DFT results

Compound; Symmetry; System; Functional; Remark; Result
Be₂PN₃; Cmc2₁; -; PET-OMat-S (machine-learned potential); -; formation energy from the elements -1.08 eV/atom
Ba₂SbTaO₆; C2/m; -; hybrid DFT (HSE06); -; average volume per atom 15.2 Å3/atom
XeN₂O₄F₂; P1̄; -; r2SCAN+D3(BJ); -; theoretical band-gap energy 2.85 eV
V3Mo5; Im-3m; -; hybrid DFT (HSE06); -; theoretical band-gap energy 0.00 eV
YCo₂As₂; I4/mmm; -; hybrid DFT (HSE06); doubtful: it includes the strain energy of another functional's geometry; formation energy from the elements -0.73 eV/atom
LiNbRuPb; F4̄3m; -; GAM; -; "C44 73.36 GPa; VRH Poisson's ratio 0.292; isotropic aggregate VP 4.551 km/s; speed of sound (shear waves, polycrystal) 2.467 km/s; Debye temperature derived from elastic moduli 320.6 K"
CdSn₂Se₂Te; Fmmm; -; PET-OMat-S (machine-learned potential); -; "shear modulus (VRH average) 16.80 GPa; E_Hill 44.74 GPa; maximum zone-centre vibrational frequency of the computational cell 114.0 cm^-1; VRH Poisson's ratio 0.332; isotropic aggregate VP 3.274 km/s; speed of sound (shear waves, polycrystal) 1.643 km/s"
Y3As2Bi; P-3m1; P3m1 order with 33% unlike pairs; MACE-MPA-0 (machine-learned potential); -; bulk modulus K 66 GPa
Cu₂NiAl₃; P4/mmm; -; DFT (r2SCAN); doubtful: two programs disagree under PBEsol; "refractive index at a wavelength of 589 nm 2.922; refractive index at a wavelength of 193 nm 1.282"
SnPtSSe3; P3m1; -; r2SCAN+D3(BJ); -; "length of lattice vector a 3.723 Å; lattice constant c 11.45 Å; D_calc 7.041 g/cc; nearest-neighbor distance averaged over all atoms 2.572 Å; minimum first-shell coordination distance d_min of Pt 2.442 Å; maximum first-shell Pt–neighbour separation r_max 2.501 Å"
S; P2₁/c; at 6 GPa; GW (G₀W₀@r2SCAN); -; theoretical minimum direct energy gap 2.932 eV
FeCo₂Ru₅; Cmmm; -; DFT (r2SCAN); "not the ground state; doubtful"; average volume per atom 12.6 Å3/atom